formula, space group, system, functional, remark, defect formation energy [eV]
hexagonal Ni₆In₂SnSb, No. 187, "neutral Ni monovacancy (next to 3 In, 5 Ni and 3 Sn), 30-atom cell, from the pure elements", PBEsol, -, 0.88
YCuSi, P-6m2, "neutral Si vacancy, 36-atom cell, from the pure elements", HSE06, doubtful: it includes the strain energy of another functional's geometry, 2.27
monoclinic Na₃VBr₆, No. 5, "neutral Br monovacancy (site 2 of 3), 30-atom cell, from the pure elements", r2SCAN+D3(BJ)-ATM, -, 2.20
ZrTa2, Fd-3m, "neutral Ta-on-Zr antisite, 24-atom cell, Zr-rich", HSE06, doubtful: it includes the strain energy of another functional's geometry, -0.29
V5RhSi2, P-4m2, "neutral V vacancy (site 1 of 2), 32-atom cell, from the pure elements", optB86b-vdW, doubtful: it includes the strain energy of another functional's geometry, 2.19
monoclinic Nb₂Te₃, No. 11, "neutral Te monovacancy (3-fold site), 30-atom cell, Te-rich", HSE06, doubtful: it includes the strain energy of another functional's geometry, 3.01
YGeBi, Cmcm, "neutral Bi vacancy, 30-atom cell, from the pure elements", HSE06, doubtful: it includes the strain energy of another functional's geometry, -0.50
orthorhombic Hf₂Zn₃Ga, No. 25, "neutral Zn monovacancy (next to 1 Ga and 2 Zn), 36-atom cell, from the pure elements", r2SCAN, -, 1.90
cubic Pd₃S₄, No. 227, "neutral S-on-Pd antisite (6-fold site), 56-atom cell, S-rich", r2SCAN+rVV10, -, 1.45
cubic Sr₄TaTi₃O₁₂, No. 229, "neutral O monovacancy (next to 2 Ti), 40-atom cell, from the pure elements", r2SCAN+rVV10, doubtful: it includes the strain energy of another functional's geometry, 6.65
Te3Se4, C2/m, "neutral Te vacancy (site 2 of 2), 35-atom cell, Te-rich", rev-vdW-DF2, doubtful: it includes the strain energy of another functional's geometry, 0.16
Mg2Ir5AlB2, P4/mbm, "neutral Mg-on-Al antisite, 40-atom cell, from the pure elements", PBEsol, -, 1.70
rhombohedral In₇P₂As₄Sb, No. 160, "neutral In monovacancy (site 1 of 7), 42-atom cell, from the pure elements", r2SCAN, -, 4.29
BaZrP2, R-3m, "neutral Ba vacancy, 28-atom cell, from the pure elements", PET-OMAD-S (machine-learned potential), -, 3.72
tetragonal Cu₃AlS₄, No. 121, "neutral Cu monovacancy (site 2 of 2), 40-atom cell, from the pure elements", LDA, doubtful: it includes the strain energy of another functional's geometry, 1.94
Ba4Se2IBr, P2/m, "neutral I vacancy, 32-atom cell, from the pure elements", HSE06, doubtful: it includes the strain energy of another functional's geometry, 3.28
tetragonal Nb₅Au₂, No. 139, "neutral O in an interstitial position, 35-atom cell, Nb-rich", MACE-MPA-0 (machine-learned potential), -, -2.36
Zr3RhCu2Al3, P31m, "neutral B interstitial, 27-atom cell, from the pure elements", HSE06, doubtful: it includes the strain energy of another functional's geometry, 0.65
orthorhombic MgCd₂Zn₃Te₆, No. 25, "neutral Te monovacancy (site 4 of 6), 24-atom cell, from the pure elements", PBEsol, -, 2.87
rhombohedral Al₂PAs, No. 166, "neutral As monovacancy, 32-atom cell, from the pure elements", LDA, -, 1.13
monoclinic Ba₂GeNAs, No. 11, "neutral H in an interstitial position, 40-atom cell, from the pure elements", PBEsol, -, 0.02
triclinic In₂Ga₂Al₃P₇, No. 1, "neutral P-on-In antisite (site 1 of 2), 28-atom cell, from the pure elements", SevenNet-0+D3(BJ) (machine-learned potential), -, 0.90
Mg2Cu, Fddd, "neutral Mg vacancy (site 1 of 2), 36-atom cell, Cu-rich", r2SCAN, -, 1.24
rhombohedral Ge₂HfTiO₆, No. 160, "neutral O monovacancy (site 1 of 2), 40-atom cell, from the pure elements", HSE06, doubtful: it includes the strain energy of another functional's geometry, 5.28